Formula	Space group	Theory	Bulk modulus B0 [GPa]
Pd₂HfSi	P6₃/mmc	DFT (PBEsol)	187
RhW₄	R-3m	DFT (PBEsol)	306
Al₃Rh₂Ru	P4/mmm	DFT (PBEsol)	215
AlRuMn	P4/nmm	HSE06 hybrid DFT	234
Nb₂Ta₂CN	Imm2	PET-OMat-S (machine-learned potential)	210
PbZn4Te2Se3	Cm	PET-MAD-S 1.6 (machine-learned potential)	42
ZnGeSe₂	R3m	rev-vdW-DF2	46
InPt₂Mg	I4/mmm	optB88-vdW	145
BiLaK₂Se₄	P2/m	DFT (PBEsol)	35
Mg₂Si₂AsP₃	C2	PET-OMAD-S (machine-learned potential)	69
WGeSi	C2/c	DFT (PBEsol)	209
Ir₂LaSrP₂	P-3m1	PET-MAD-S 1.6 (machine-learned potential)	99
CsNa2CuO2	I4/mmm	AM05	41
Sr₃AsBr₃	Pm-3m	PET-OMAD-S+D3(BJ) (machine-learned potential)	35
ScC₃O₆H₃	R3m	MACE-MPA-0 (machine-learned potential)	63
HfTeCl₂	R3m	DFT (PBEsol)	78
TiNbSn2As2	P4mm	HSE06 hybrid DFT	119
GaLi₂BO₄	I-4	DFT (PBEsol)	120
Ge₃Sn₃S₂Se₄	P-3m1	DFT (PBEsol)	61
CaZnPH	R-3m	PET-MAD-S 1.6 (machine-learned potential)	60
antiperovskite AlSc₃C	Pm-3m	r2SCAN meta-GGA	106
Al₂NP	P3m1	PET-OMat-S (machine-learned potential)	113
GaCd₂NaSe₃S	Cm	PET-MAD-S 1.6 (machine-learned potential)	42
InCoPt₂	P4/mmm	PET-OMat-S (machine-learned potential)	162